First-principles data

When the (011) surface of Ti3SbN in Imma is calculated with r2SCAN meta-GGA, the surface energy γ is 1.6 J/m².
When monoclinic ZrNF (zirconium nitride fluoride) in P2₁/c, monoclinic is calculated with r2SCAN meta-GGA, the magnetization M is 0.0 μ_B/atom.
We ran r²SCAN+rVV10 on rhombohedral SiTe (silicon monotelluride) in R3m, rhombohedral and found that its magnetization M is 0.0 μ_B/atom.
When hexagonal CaAgSb in P6₃/mmc, hexagonal is calculated with r²SCAN+rVV10, the B_0 is 54 GPa.